{"compound": "LiAg2", "space_group": "Fd-3m", "system": "+1% biaxial strain in the (001) plane", "method": "GGA-PBE", "atomic volume [Å³ per atom]": 20.0}
{"compound": "La2ScAlO6", "space_group": "I4/m", "system": "(001) in-plane biaxial strain of +1.6%", "method": "GGA-PBEsol", "remark": "doubtful", "directionally averaged hole effective mass (harmonic mean) [m0]": 1.064}
{"compound": "Sr2ScNbO6", "space_group": "Pmm2", "method": "GGA-PBE", "crystallographic density D_x [g/cm^3]": 4.948, "nearest-neighbor distance averaged over all atoms [Å]": 2.111, "length of lattice vector a [Å]": 4.066, "b [Å]": 8.166, "unit-cell edge length c [Å]": 4.135, "⟨d_NN⟩ (Sc site, 5-fold coordination) [Å]": 2.072}
{"compound": "Pb2TiNbO6", "space_group": "P4/mmm", "method": "TPSS", "magnetic moment [μB per atom]": 0.03}
{"compound": "HfTiS4", "space_group": "P-4m2", "method": "vdW-DF", "calculated band-gap energy [eV]": 0.33}
{"compound": "Al2O3", "space_group": "R-3", "system": "(0001) in-plane biaxial strain of -1.5%", "method": "GGA-PBE", "directionally averaged hole effective mass (harmonic mean) [m0]": 1.931, "strain energy per atom [meV atom⁻¹]": 7.500, "half-trace of the in-plane stress tensor (compression negative) [GPa]": -8.507}
{"compound": "TaC", "space_group": "P-6m2", "system": "on the lattice of MoC", "method": "BLYP", "density of states within about 0.2 eV of the Fermi energy [states/eV per atom]": 0.738, "Fermi-surface average of v_F [10⁵ m/s]": 4.032}
{"compound": "WTiS2Te2", "space_group": "P3m1", "method": "HSE06 hybrid DFT", "calculated band-gap energy [eV]": 0.00}